First-principles data

| compound | symmetry | method | largest atom-resolved magnetic moment [μ_B] | saturation magnetic polarisation Js [T] | ferromagnetic stabilization energy relative to the lowest competing magnetic order [meV per magnetic atom] |
|---|---|---|---|---|---|
| CrSCl | F4̄3m | r2SCAN+rVV10 | 2.79 | 0.00 | -4 |